Q: What does r2SCAN+rVV10 give for the reaction Al* + 3 HCl(g) + pyridine(g) → Al vacancy holding 3 H + AlCl3(py)(g) (py = pyridine) at a top Al atom (originally bonded to 3 O) on clean surface of amorphous Al2O3 (1.11 nm² surface cell) (remark: not checked against measurements; one patch of a glass that a learned potential made)?
A: The energy of the overall reaction per atom removed is -3.95 eV.